At the HSE06 hybrid DFT level, chalcopyrite BeGeAs₂ shows a calculated min. direct gap of 1.71 eV.
At the HSE06 hybrid DFT level, SrMn₄O₈ (space group C2/m) shows a calculated min. direct gap of 2.87 eV.
At the HSE06+D3 level, SrSnS₃ (space group Pnma) shows a calculated min. direct gap of 1.94 eV, a ρ of 4.64 g/cm³ and an E_compound − E_competing phases of -32 meV/atom.
At the HSE06 hybrid DFT level, tetragonal BaMoO₄ shows a calculated min. direct gap of 5.59 eV. Measurements on BaMoO4 (I41/a) find an optical gap of 4.47 eV (scheelite, powder, ball-milled 30 min at 850 rpm, crystallite size 27 nm, UV-Vis absorption).
At the HSE06 hybrid DFT level, Ca₃Al₂Ge₃O₁₂ garnet shows a calculated min. direct gap of 5.68 eV. Measurements on it find an optical gap of 6.0 eV (garnet, approximate, absorption edge near 210 nm, diffuse reflectance).
At the HSE06 hybrid DFT level, K₄Mg₃H₁₀ (space group I4/mmm) shows a calculated min. direct gap of 4.80 eV.
At the HSE06 hybrid DFT level, Rb2LiTlF6 (space group Fm-3m) shows a calculated min. direct gap of 5.50 eV and a calculated energy gap including spin-orbit interaction of 5.48 eV.
According to HSE06 hybrid DFT, BaAuO₂ (space group C2/m) has a calculated min. direct gap of 2.99 eV.
According to HSE06 hybrid DFT, kröhnkite-type Na₂Cd(SO₄)₂·2H₂O has a calculated min. direct gap of 6.42 eV.
According to HSE06 hybrid DFT, CuCd₂AlSe₄ (space group I4̄2m) has a calculated min. direct gap of 1.76 eV.
According to HSE06 hybrid DFT, beta-CsBiS₂ has a calculated min. direct gap of 2.53 eV and a calculated energy gap including spin-orbit interaction of 2.10 eV. In the lab, it shows a band gap of 1.43 eV (β, CsSbS2 type).
According to r²SCANh, LaRhTe (space group F4̄3m) has a calculated min. direct gap of 1.57 eV, a ρ of 8.06 g/cm³ and an E_compound − E_competing phases of -10 meV/atom.